Pt7CaSb2P2 (I4/mmm), neutral vacant phosphorus site (Va_P), periodic cell with 24 atoms; r2SCAN+SOC (remark: doubtful: the average over energy may be far from the value at the Fermi level itself, and can even change the other way); electronic density of states near the Fermi level (within about 0.4 eV): 0.358 states/eV per atom
LaVO4 (lanthanum vanadate) (I4_1/a), (001)-oriented surface, film 14.8 angstroms in thickness; DFT (LDA); IP: 7.04 eV
SrTa2O6 (Pnma), Br substituting for O (site 2 of 4), 1 in 24; r2SCAN+D3(BJ)-ATM; total magnetic moment per cell: 0.906 μ_B; max. atomic spin moment m_s: 0.148 μ_B
hafnium tungsten titanium oxide (HfW2TiO8) (Imm2), (100)-oriented surface, film 10.1 angstroms in thickness; BEEF-vdW; workfunction: 4.41 eV